TiC deposited on GaP(001) by DFT (r2SCAN) → interface energy 0.419 J/m²
Ti2AlC on Si(110) by DFT (r2SCAN) → interface energy -0.199 J/m²